Calculated properties

| crystal | space group | case | functional | remark | result |
|---|---|---|---|---|---|
| gaseous PN | - | name: phosphorus mononitride | r²SCAN-D4//ωB97X-D3(BJ) | this method's mean absolute error is over its lab check's limit | vertical ionisation energy (VIE) 11.73 eV |
| Mo | #229 | freestanding 3-nm-thick (111)-oriented thin film, 33-atomic-layer-thick film | PBEsol on rescaled r²SCAN geometries | this method missed its lab check on elements' work functions | work function Φ 4.09 eV |
| Si | #227 | substitutional Sb on the Si site at a perfect screw dislocation, Burgers vector 1/2⟨110⟩, line along ⟨110⟩, core structure: glide set, reconstructed with a double period, one defect per 15.4 Å of line | HSE06 on r²SCAN geometries | the same calculation in r2SCAN missed its lab check | defect–dislocation binding energy for q = +1, positive for attraction 0.26 eV |
| one N atom + pristine 1L-MoS2 (1H phase, no substrate) | - | at the point of landing | r²SCAN+rVV10 | - | distance from the centre plane of the sheet 3.06 angstrom; Bader charge on N -0.95 e; magnetic moment in the PAW sphere of N 0.51 μB; shortest distance between the guest N and the S atoms of the sheet 1.52 angstrom; maximum displacement d_max of any atom in the sheet 0.05 angstrom; total magnetic moment 1 μ_B |
| wurtzite AlN doped with 33.3% La on the cation sites | - | (0001) thin film under -1% biaxial strain, one quasirandom Al32La16N48 supercell | r²SCAN+rVV10 | - | effective coordination number (ECN) of Al 3.9; average bond length lav of Al 1.924 angstrom; effective coordination number (ECN) of La 4.0; average bond length lav of La 2.367 angstrom; effective coordination number (ECN) of N 3.0; average bond length lav of N 1.948 angstrom |
| gas-phase reaction SeI2 + NH3 → SeI(NH2) + HI | - | - | transition-state theory on ωB97M-V//PBE0-D3(BJ) | not checked against measurements; the barrier from the reactants' complex may be much higher | decadic logarithm of the rate per molecule (s⁻¹) at T = 200 °C with 100 Pa of the co-reactant -5.4; decadic logarithm of the rate per molecule (s⁻¹) at T = 300 °C with 100 Pa of the co-reactant -4.1; decadic logarithm of the rate per molecule (s⁻¹) at T = 400 °C with 100 Pa of the co-reactant -3.1 |
| amorphous In-Ga-Zn oxide (In:Ga:Zn = 3:1:1) | - | In atom (bonded to 4 O; to 5 O without the defect; 2.64 Å from the defect) at an O vacancy (charge 0; the missing O was bonded to 2 In and 1 Ga; nearest metals Ga at 1.6 Å, In at 1.9 Å, In at 2.6 Å, In at 3.5 Å and In at 3.7 Å) | LAK on r²SCAN geometries | such values missed their lab check, which had only other elements; a learned potential made the glass; it may ionize in a larger cell | ¹¹⁵In C_Q 385 MHz |
| one Nb atom on free-standing monolayer 1H-MoS2 with two neighbouring empty S columns | - | - | rev-vdW-DF2 on r²SCAN+rVV10 geometries | the same calculation in r2SCAN+rVV10 missed its lab check | transition-state energy relative to the isolated atom, for passage through the sheet -4.56 eV; ETS for penetration vs. adatom on the pristine sheet -1.59 eV |